Compound  Symmetry  Case  Functional  Remark  Result
TaTiNb16  C2/m  -  mBEEF  -  electronic DOS in a window of about ±0.4 eV centered on the Fermi energy 1.431 states/eV per atom
Ti6NbAl5  P2/m  -  TM  -  electronic DOS in a window of about ±0.4 eV centered on the Fermi energy 0.824 states/eV per atom
Ca8Ni3Pt  Pm  -1.6% uniaxial strain along [001]  HSE  -  electronic DOS in a window of about ±0.4 eV centered on the Fermi energy 0.472 states/eV per atom
Li2UO3  C2/m, no. 12  -  GGA-PBEsol  doubtful  electronic DOS in a window of about ±0.4 eV centered on the Fermi energy 0.553 states/eV per atom; spin polarization near the Fermi level 97.44 %; maximum site-projected spin moment 1.488 Bohr magnetons
Ge6S5  C2/m, no. 12  -  HSE  -  electronic DOS in a window of about ±0.4 eV centered on the Fermi energy 0.240 states/eV per atom
Cu9Se8  Fm-3m, no. 225  -  HSE  -  electronic DOS in a window of about ±0.4 eV centered on the Fermi energy 0.620 states/eV per atom
Fe4CoNi15  P4/mmm  at 12 GPa  HSE  -  electronic DOS in a window of about ±0.4 eV centered on the Fermi energy 0.235 states/eV per atom; spin polarization near the Fermi level -17.15 %; maximum site-projected spin moment 3.501 Bohr magnetons
Cu9In2Ge  P4/mmm, no. 123  -  r²SCAN  -  electronic DOS in a window of about ±0.4 eV centered on the Fermi energy 0.276 states/eV per atom
Pu2SOF2  P-4m2, no. 115  P-4m2 ordering, 33% unlike pairs  GGA-PBEsol  doubtful  electronic DOS in a window of about ±0.4 eV centered on the Fermi energy 1.611 states/eV per atom; spin polarization near the Fermi level 100 %
Mn3Fe2Co3  Pmm2, no. 25  -  HSE  -  electronic DOS in a window of about ±0.4 eV centered on the Fermi energy 0.364 states/eV per atom; spin polarization near the Fermi level -10.01 %; maximum site-projected spin moment 3.551 Bohr magnetons
Li7Nb12N24  P-1, no. 2  at the lattice parameters of Li7Nb12O24  SG4  -  electronic DOS in a window of about ±0.4 eV centered on the Fermi energy 0.265 states/eV per atom
SrCu2O3  Pmmn, no. 59  [001] axis strained uniaxially by -2%  GGA-PBEsol  -  electronic DOS in a window of about ±0.4 eV centered on the Fermi energy 0.305 states/eV per atom; energy difference ΔE with respect to the unstrained lattice 1.889 meV/atom; applied uniaxial stress (σ > 0 for tension) -2.031 GPa
Ta5Ga3  I4/mcm, no. 140  -  SG4  -  electronic DOS in a window of about ±0.4 eV centered on the Fermi energy 0.590 states/eV per atom
PbSnCuSe3  P21/m  -  r²SCAN  -  electronic DOS in a window of about ±0.4 eV centered on the Fermi energy 0.374 states/eV per atom
Zr3TaSe8  C2/m  -  HSE  -  electronic DOS in a window of about ±0.4 eV centered on the Fermi energy 0.283 states/eV per atom
La3TiAl2O9  P-3m1, no. 164  (11-20) plane strained biaxially by +3%  r²SCAN  -  electronic DOS in a window of about ±0.4 eV centered on the Fermi energy 0.107 states/eV per atom; spin polarization near the Fermi level 77.17 %; maximum site-projected spin moment 0.740 Bohr magnetons; average in-plane stress (tensile positive) 8.946 GPa
Mg2Sc2Pd3Pt9  Fmm2, no. 42  -  BEEF-vdW  -  electronic DOS in a window of about ±0.4 eV centered on the Fermi energy 0.784 states/eV per atom
TiMnCo4Sn2  P4/nmm  -  r²SCAN  -  electronic DOS in a window of about ±0.4 eV centered on the Fermi energy 0.345 states/eV per atom; spin polarization near the Fermi level 48.96 %; maximum site-projected spin moment 3.504 Bohr magnetons
TiIr2  Pnma, no. 62  -  OFR2  -  electronic DOS in a window of about ±0.4 eV centered on the Fermi energy 0.637 states/eV per atom; energy relative to the Cmmm phase 44.46 meV/atom
WMo15  Pm-3m  -  HISS+SOC  -  electronic DOS in a window of about ±0.4 eV centered on the Fermi energy 0.434 states/eV per atom
NbPt3S3Se5  P3m1, no. 156  uniaxial [0001] strain of +2.25%, laterally clamped  r²SCAN  -  electronic DOS in a window of about ±0.4 eV centered on the Fermi energy 0.293 states/eV per atom
Pd2PtNi9  P4/mmm  -  LDA (VWN)  -  electronic DOS in a window of about ±0.4 eV centered on the Fermi energy 1.585 states/eV per atom; spin polarization near the Fermi level -51.39 %; maximum site-projected spin moment 0.686 Bohr magnetons
Y5TiZn6  Immm, no. 71  -  r²SCAN  -  electronic DOS in a window of about ±0.4 eV centered on the Fermi energy 0.785 states/eV per atom
Cu12Si5  R32, no. 155  -  GGA-PBEsol  -  electronic DOS in a window of about ±0.4 eV centered on the Fermi energy 0.290 states/eV per atom